At the r²SCAN on r²SCAN+rVV10 geometries level, one Cl2 molecule in OSG (SiCOH) with one methyl group per Si atom (modeled as Si₂₂C₂₂O₃₃H₆₆) (at one cell's bottleneck, centred 1.17 Å from the nearest atom of the undisturbed glass, closest contact Cl to H 2.51 Å) (remark: not checked against measurements; the glass is a bond-switching model; for the intact gas, which may also react with the glass; one of the path's saddles is unconfirmed, so the barrier may be too low; the top is approximate, as no saddle converged) shows a permeation activation energy E_P (maximum along the most favorable pathway through the glass, measured from the free gas) of 0.78 eV and a diffusion barrier (highest point on the lowest-barrier path through the glass, relative to the lowest-energy site) of 0.92 eV.
According to one-shot HSE06 on r²SCAN+rVV10 orbitals and geometries, a slab model of the orthorhombic Pca21 Hf₀.₅Zr₀.₅O₂ (101) surface (free-standing, 8 cation layers) (polar axis c, Hf and Zr in alternate planes, with 3 × (O replaced by NH) on each face per 37 Å² cell) (remark: not checked against measurements; the bare film is only metastable; it may have no barrier to the lower form; sensitive to the arrangement of H; only metastable) has a ΔIP vs. bare film (bulk VBM reference, mean of both surfaces) of -0.84 eV.
According to r²SCAN+rVV10//rev-vdW-DF2, SiH₂I₂ on silicon-terminated CoSi₂(111) with a pre-existing N,N′-diisopropylacetamidinate (iPr-amd) coverage of 1.3 per nm² (1.49 nm² cell, iPr-amd: N,N'-diisopropylacetamidinate) (remark: the same calculation in rev-vdW-DF2 missed its lab check on clean surfaces) has an energy of adsorption (negative = exothermic) of -0.53 eV.
According to HSE06 ΔSCF on r²SCAN geometries, an O atom (of a hydroxyl; neighbours In at 2.23 Å (which has 4 O), In at 2.28 Å (6 O), In at 2.40 Å (6 O); H at 0.978 Å; 0.98 Å from the defect) at an O vacancy holding two H (charge +2; as one H on metal and a hydroxyl; the missing O was bonded to 2 In and 1 Ga; nearest metals Ga at 1.8 Å, In at 2.1 Å, In at 2.5 Å, Ga at 2.9 Å and Zn at 3.1 Å) in amorphous In-Ga-Zn oxide (In:Ga:Zn = 2:3:1) (remark: a learned potential made the glass; without the cell's charged background, about 0.2 eV higher per unit of positive charge) has an O 1s XPS binding energy shift vs. the mean over O atoms in the defect-free film of 1.44 eV.
At the r²SCAN level, an interstitial Al atom in wurtzite gallium(III) nitride (charge +1) shows an Al-N bond length (3 nearest N atoms) of 1.92 Å, a force constant k of the Al–N stretch (3 nearest N atoms) of 7.7 eV/Å², an Al–N distance (4th nearest N atom) of 2.01 Å, an Al–N stretching force constant for the 4th nearest N atom of 2.2 eV/Å², a d(Al–Ga) to the closest Ga atom of 2.21 Å and a spring constant for stretching between aluminum and the closest gallium atom of 14.6 eV/Å².
According to PBE0-D3(BJ)//ωB97X-D3(BJ), the abstraction reaction In(CH₃)₃ + O → In(CH₂)(CH₃)₂ + OH in the gas phase (remark: the same calculation in ωB97M-V missed its lab check on activation energies; the saddle lies below the separated products) has a 298 K activation enthalpy for the triplet channel measured from the separated-reactant asymptote of -64.9 kJ mol⁻¹.
At the DD-PBE0 on HSE06 geometries level, a substitutional Sb impurity at the Si site adjacent to a substitutional P impurity at the Ge site in zinc-blende Si₀.₅Ge₀.₅ (an ordered alloy, charge +1, spin 1/2, about C3v symmetry, nucleus: Si with 4 Ge at 2.40 Å, 10.25 Å from the atom with the most spin, mean of 3 alike) shows a spin density integrated over the atom's Voronoi cell of 0.009 electrons.
According to HSE06, antisite Zn on the Ga sublattice adjacent to a substitutional Sn impurity at the Ga site in InGaZnO₄ (indium gallium zinc oxide) (No. 10) (Ga and Zn ordered in rows, charge +1, spin 1/2, about C1 symmetry, nucleus: Sn with 5 O at 1.97 to 2.06 Å, part of the defect, 4.03 Å from the atom with the most spin) (remark: the isotropic part lacks core polarization) has a smallest-magnitude ¹¹⁹Sn A-tensor principal component of 18.7 MHz, a principal ¹¹⁹Sn hyperfine coupling constant of intermediate magnitude of 19.9 MHz and a largest-magnitude principal value of the ¹¹⁹Sn hyperfine tensor of 20.4 MHz.
At the RPBE//rev-vdW-DF2 level, CH₃CH(CH₃)OH on Ru(0001) with 1.3 cod nm⁻² preadsorbed (1.59 nm² cell, cod: 1,5-cyclooctadiene) (remark: the same calculation in rev-vdW-DF2 missed its lab check on clean surfaces; the clean surface's cell may differ in width) shows a ΔE_ads relative to the clean surface (positive = weaker adsorption) of 0.21 eV.
According to r²SCAN+rVV10, tetragonal (P42/nmc) HfO2 with Be on 3.12% of the cation sites and compensating vacancies on 1.56% of the O sites (clamped to the polar phase's (111) plane at 0% biaxial strain, in its own lowest orientation, one quasi-random Hf31BeO63 cell) (remark: the tetragonal cell is distorted, and is tetragonal only on average) has an average Bader charge of Be of 1.76 e.
At the HSE06-D3(BJ)//r²SCAN+rVV10 level, the ligand transfer O* + Htfac → O-H* + tfac* (tfac = trifluoroacetylacetonate), which hands tfac to a top Ga atom (originally bonded to 3 O) on clean (010) facet of β-Ga₂O₃ (1.37 nm² cell) (remark: not checked against measurements; the surface is metastable, as it has a lower form) shows an adsorption energy of the unreacted molecule (negative = exothermic) of -1.54 eV, a product energy with respect to the separated reactants of -3.04 eV and a reaction energy from the separated reactants to the product, in the surface's lowest form found of -3.57 eV.
At the r²SCAN+rVV10 level, atomic N adsorbed on bare diamond(100), with symmetric dimers (2×1) (coverage 0.99 per nm²) shows a net Bader charge of the adsorbate of -0.54 e, an adsorbate-induced shift of the vacuum level of 0.20 eV and an unsigned net spin moment of the adsorbate by Hirshfeld population analysis of 0.74 Bohr magnetons.
At the r²SCAN level, an O atom (bonded to 3 Ga; 2.89 Å from the defect) at an O vacancy (charge 0; the missing O was bonded to 1 In and 2 Ga; nearest metals Ga at 1.4 Å, Ga at 1.5 Å, In at 3.3 Å, In at 3.4 Å and Ga at 3.5 Å) in amorphous oxide with a metal composition of In:Ga:Zn = 1:2:1 (remark: such values missed their lab check; a learned potential made the glass; includes a lasting rearrangement of the glass) shows a C_Q (e²qQ/h) of ¹⁷O of 6.38 MHz and an asymmetry parameter η of the electric field gradient tensor of 0.19.
At the LDA level, an antiparallel bilayer of CdI2-type ZnI2 in AbC CbA stacking (sites lettered from the bottom, anions in capitals) (remark: not checked against measurements) shows a total energy minus that of the AbC AcB-stacked structure of 62.52 meV per unit cell and an interlayer spacing d (between the facing atomic planes) of 4.120 Å.
At the optB88-vdW//rev-vdW-DF2 level, adsorbed cyclo-CCH₂CH₂CHCCH₂CHCH on the (100) surface of rhodium (remark: the same calculation in rev-vdW-DF2 missed its lab check) shows a formation energy (reference species: CH₄(g), H₂(g)) of 6.35 eV.
According to HSE06, a substitutional Mg impurity at the Si site adjacent to a substitutional Al impurity at the Si site in 4H-carborundum (4H polytype, charge 0, spin 3/2, on the hexagonal site of Si and the quasi-cubic site of Si, about Cs symmetry, nucleus: Si with 4 C at 1.85 to 1.89 Å, 3.84 Å from the atom with the most spin, mean of 4 alike) (remark: the isotropic part lacks core polarization) has a ²⁹Si Fermi contact term of 9.53 MHz and an anisotropic HF interaction constant b for ²⁹Si (defined by A∥ = a + 2b) of -0.40 MHz.